DFT results

Ba2SrPt in Pnna | r2SCAN | states at the Fermi level per eV per atom of its element (Ba 5d) 0.43 | states at the Fermi level per eV per atom of its element (Sr 4d) 0.31 | states at the Fermi level per eV per atom of its element (Pt 5d) 0.025
Sc4PtCu2Ag in R-3m | r2SCAN | states at the Fermi level per eV per atom of its element (Sc 3d) 0.74 | states at the Fermi level per eV per atom of its element (Pt 5d) 0.13 | states at the Fermi level per eV per atom of its element (Cu 3d) 0.12 | states at the Fermi level per eV per atom of its element (Ag 4d) 0.071
La8Sn3Sb3 in C2 | r2SCAN+rVV10 | states at the Fermi level per eV per atom of its element (La 5d) 1.35 | states at the Fermi level per eV per atom of its element (La 4f) 0.11 | states at the Fermi level per eV per atom of its element (Sn 5s) 0.010 | states at the Fermi level per eV per atom of its element (Sn 5p) 0.18 | states at the Fermi level per eV per atom of its element (Sb 5s) 0.011 | states at the Fermi level per eV per atom of its element (Sb 5p) 0.11
Sr3Pt3Ga2 in Pnma | r2SCAN | states at the Fermi level per eV per atom of its element (Sr 4d) 0.24 | states at the Fermi level per eV per atom of its element (Pt 5d) 0.11 | states at the Fermi level per eV per atom of its element (Ga 4s) 0.030 | states at the Fermi level per eV per atom of its element (Ga 4p) 0.33